crystal & case & functional & remark & core-level Ga 2p3/2 binding-energy shift (relative to the substrate's own line) [eV] \\
\hline
pristine GaN (10$\bar{1}$0) facet & surface Ga atom (bonded to 3 N, and to Cl of the adsorbate; level with the adsorbate-free surface's top heavy atom; one of 2 alike) beside intact adsorbed ZrCl4, coverage 1.01 per nm² & PBEsol ΔSCF on r2SCAN+rVV10 geometries & its lab check passed, but had no case like this & 0.34 \\
clean (010) surface of β-Ga$_2$O$_3$ & surface Ga atom (bonded to 3 O, and to Cl of the adsorbate; 0.1 Å above the adsorbate-free surface's top heavy atom; Ga-O 1.82 to 1.91 Å, Ga-adsorbate Cl 2.22 Å) beside reacted HfCl4 (split into Cl3Hf (on Ga and O) and Cl (on Ga)), coverage 0.73 per nm² & HSE06 ΔSCF on r2SCAN+rVV10 geometries & its lab check passed, but had no case like this; the surface is metastable, as it has a lower form; other products may be lower & 0.69 \\
bare GaAs(110) & surface Ga atom (bonded to 3 As, and to N of the adsorbate; 0.2 Å below the adsorbate-free surface's top heavy atom; one of 2 alike) beside intact adsorbed Zr(NMe2)4, coverage 0.74 per nm² & HSE06 ΔSCF on r2SCAN+rVV10 geometries & its lab check passed, but had no case like this & 0.00 \\